Calculations on In substituting for Zn (InZn) (12-fold site) in AgCu₄Zn₈ (#12) (1 in 16) with HSE06 hybrid DFT yield a density of states within about 0.4 eV of the Fermi level of 0.153 states/eV per atom.
Calculations on PtPdNi6 (Pmm2) with r2SCAN meta-GGA yield a volume of 11.8 Å³ per atom.
Calculations on Ga₅Al₇ (100) (#12) (13.1 Å film) with HSE06 hybrid DFT (remark: doubtful) yield a density of states within about 0.2 eV of the Fermi level of 0.340 states/eV per atom.
With PET-OMAD-S (machine-learned potential), we obtain for Ta3Si2 (P4/mbm) a shear modulus (Hill average) of 112.7 GPa, a Young's modulus (Hill average) of 285.5 GPa, an elastic constant C11 of 361.3 GPa, an elastic constant C12 of 133.4 GPa, an elastic constant C13 of 139.7 GPa and an elastic constant C33 of 293.3 GPa.